DFT results

* Li2BaGeTe4 in I-42m, tetragonal: Boltzmann equation in r2SCAN share of the lattice thermal conductivity that is tunnelling between modes at 300 K by the Boltzmann equation in r2SCAN 4.56 %, ratio of the best direction's lattice thermal conductivity to the worst's at 300 K by the Boltzmann equation in r2SCAN 1.32, lattice thermal conductivity in r2SCAN at 300 K in the worst direction 1.37 W/(m K), mean width of the phonons, as a share of their frequency, at 300 K by the Boltzmann equation in r2SCAN 2.55 %, mean lattice thermal conductivity at 300 K by the Boltzmann equation in r2SCAN 1.67 W/(m K)